Calculated properties

HISS run on rutile titanium(IV) oxide, Au(Ti) center, net spin 1 μB at charge 0 and 0 μB at charge -1, in a metastable form at charge 0 and -1 (remark: one charge is never the lowest (negative U); depends on the cell's size; the host also self-traps holes; a lower state was found; such barriers missed their lab check, and real ones can be far lower) finished: classical hole capture barrier at charge -1 from the configuration coordinate diagram = 0.12 eV, Marcus barrier for valence-band hole capture by the -1 charge state = 0.09 eV
r2SCAN meta-GGA run on hexagonal La2O3 in P-3m1, F on O's site, on the O site with 6 La neighbours at a mean 2.73 Å, net spin 1 μB at charge 0 and 0 μB at charge -1, in a metastable form at charge -1 (remark: one charge would lose its carrier to a band; such barriers missed their lab check, and real ones can be far lower) finished: classical electron capture barrier at charge 0 from the configuration coordinate diagram = 0.13 eV
HSE06 hybrid DFT run on monoclinic ZrO2 in P21/c, As on O's site, on the O site with 3 Zr neighbours at a mean 2.09 Å, net spin 0 μB at charge +5 and 1 μB at charge +4, in a metastable form at charge +4 (remark: it has rearranged away from the named sites; one charge is never the lowest (negative U); from an extrapolated curve; such barriers missed their lab check, and real ones can be far lower) finished: classical electron capture barrier at charge +5 from the configuration coordinate diagram = 0.67 eV
HISS run on zinc-blende boron monoarsenide, As(B) center, net spin 1 μB at charge +1 and 0 μB at charge 0 (remark: from an extrapolated curve; such barriers missed their lab check, and real ones can be far lower) finished: classical electron capture barrier at charge +1 from the configuration coordinate diagram = 1.56 eV
r2SCAN meta-GGA run on 3C-carborundum, Pt(Si) center, net spin 0 μB at charge +2 and 1 μB at charge +1 (remark: the same atoms are lower as another defect; the carrier changes its orbital on the way; from an extrapolated curve; such barriers missed their lab check, and real ones can be far lower) finished: classical electron capture barrier at charge +2 from the configuration coordinate diagram = 0.92 eV
DD-r2SCAN run on beta-trisilicon tetranitride, Hf(Si)–Mg(Si) pair, net spin 1 μB at charge +1 and 0 μB at charge 0, in a metastable form at charge 0 (remark: from an extrapolated curve; such barriers missed their lab check, and real ones can be far lower) finished: classical hole capture barrier at charge 0 from the configuration coordinate diagram = 0.00 eV, Marcus barrier for valence-band hole capture by the 0 charge state = 0.00 eV
DD-r2SCAN run on rutile tin(IV) oxide in P42/mnm, no. 136, V(Sn) center, net spin 2 μB at charge -2 and 1 μB at charge -3 (remark: one charge is never the lowest (negative U); such barriers missed their lab check, and real ones can be far lower) finished: classical electron capture barrier at charge -2 from the configuration coordinate diagram = 0.02 eV, activation barrier for capture of an electron at charge -2, Marcus model = 0.01 eV, Marcus barrier for valence-band hole capture by the -3 charge state = 0.45 eV
HISS run on α-quartz silicon(IV) oxide in P3221, no. 154, P(Si)–V(Si) pair, net spin 1 μB at charge 0 and 0 μB at charge -1, in a metastable form at charge 0 (remark: the carrier changes its orbital on the way; from an extrapolated curve; such barriers missed their lab check, and real ones can be far lower) finished: classical hole capture barrier at charge -1 from the configuration coordinate diagram = 0.16 eV
DD-r2SCAN run on diamond cubic elemental silicon in Fd-3m, no. 227, Bi(Si)–Si(i) pair, net spin 0 μB at charge +1 and 1 μB at charge 0, in a metastable form at charge +1 (remark: it has rearranged away from the named sites; such barriers missed their lab check, and real ones can be far lower) finished: classical hole capture barrier at charge 0 from the configuration coordinate diagram = 0.88 eV, Marcus barrier for valence-band hole capture by the 0 charge state = 0.35 eV
HISS run on wurtzite ZnO in P63mc, Pt on Zn's site, net spin 1 μB at charge +1 and 0 μB at charge 0 (remark: the spin is unsure; from an extrapolated curve; such barriers missed their lab check, and real ones can be far lower) finished: classical hole capture barrier at charge 0 from the configuration coordinate diagram = 0.28 eV
r2SCAN meta-GGA run on c-boron nitride, B(N) center, net spin 1 μB at charge -1 and 0 μB at charge -2 (remark: the carrier changes its orbital on the way; such barriers missed their lab check, and real ones can be far lower) finished: classical electron capture barrier at charge -1 from the configuration coordinate diagram = 0.29 eV, activation barrier for capture of an electron at charge -1, Marcus model = 0.32 eV, Marcus barrier for valence-band hole capture by the -2 charge state = 2.18 eV
r2SCAN meta-GGA run on monoclinic HfO2 in P21/c, Mg on Hf's site next to a vacancy of O, on the O site with 3 Hf neighbours at a mean 2.08 Å, net spin 1 μB at charge -1 and 0 μB at charge -2, in a metastable form at charge -2 (remark: such barriers missed their lab check, and real ones can be far lower) finished: classical electron capture barrier at charge -1 from the configuration coordinate diagram = 0.11 eV, activation barrier for capture of an electron at charge -1, Marcus model = 0.11 eV
DD-r2SCAN run on α-aluminum(III) oxide, Fe(i) center, net spin 1 μB at charge +3 and 0 μB at charge +2 (remark: a lower electronic state was found; the spin is unsure; such barriers missed their lab check, and real ones can be far lower) finished: classical hole capture barrier at charge +2 from the configuration coordinate diagram = 0.63 eV, Marcus barrier for valence-band hole capture by the +2 charge state = 0.59 eV
HISS run on hexagonal gallium mononitride, K(Ga) center, net spin 0 μB at charge +2 and 1 μB at charge +1 (remark: the spin is unsure; may be a broken-symmetry spin state; the carrier's state changes on the way, so the curve is extrapolated; from an extrapolated curve; such barriers missed their lab check, and real ones can be far lower) finished: classical electron capture barrier at charge +2 from the configuration coordinate diagram = 2.05 eV
DD-r2SCAN run on beta-Ga2O3 in C2/m, Ca on Ga's site next to a vacancy of O, on the O site with 3 Ga neighbours at a mean 1.91 Å and the Ga site with 6 O neighbours at a mean 2.00 Å, net spin 0 μB at charge +1 and 1 μB at charge 0 (remark: one charge is never the lowest (negative U); one vibration describes it poorly; from an extrapolated curve; such barriers missed their lab check, and real ones can be far lower) finished: classical electron capture barrier at charge +1 from the configuration coordinate diagram = 0.19 eV, activation barrier for capture of an electron at charge +1, Marcus model = 0.08 eV
HSE06 hybrid DFT run on HfZrO4 in Pc, N on O's site, on the O site with 1 Hf + 2 Zr neighbours at a mean 2.11 Å, net spin 0 μB at charge +3 and 1 μB at charge +2, in a metastable form at charge +2 (remark: it has rearranged away from the named sites; a lower electronic state was found; the carrier changes its orbital on the way; one vibration describes it poorly; the host also self-traps holes; such barriers missed their lab check, and real ones can be far lower) finished: classical hole capture barrier at charge +2 from the configuration coordinate diagram = 0.16 eV, Marcus barrier for valence-band hole capture by the +2 charge state = 0.12 eV